Computed values

Within DFT-r2SCAN, the Cu-Al compound Cu₃Al₂ [R3̄m, rhombohedral] is found to have an elastic constant (C11) of 271 GPa, an elastic constant (C12) of 102 GPa, an elastic constant (C13) of 58.1 GPa, an elastic constant (C33) of 304 GPa, an elastic constant (C44) of 47.0 GPa and an elastic constant (C14) of -52.1 GPa.
Within DFT-r2SCAN, the Y-Sc-Zn compound Y₃ScZn₂ [P4/mmm, tetragonal] is found to have an electrons per atom (filled shells, Y 4d) of 2.4, a band centre from the Fermi level (filled shells, Y 4d) of -1.38 eV, an electrons per atom (filled shells, Sc 3d) of 1.7, a band centre from the Fermi level (filled shells, Sc 3d) of -0.76 eV, an electrons per atom (filled shells, Zn 3d) of 9.9 and a band centre from the Fermi level (filled shells, Zn 3d) of -7.16 eV.